First-principles data

At the r²SCAN+U level, the (001) surface of CaFe2(P2O7)2 (space group P-1) (ending in half a plane of CaFe over O, from the bulk band edges) shows an electron affinity of 4.22 eV.
At the HSE06 level, a CsCd4As3(001) slab (space group P4/mmm, no. 123) (top layer half a plane of Cs, then As, from the bulk band edges) shows an electron affinity of 1.28 eV.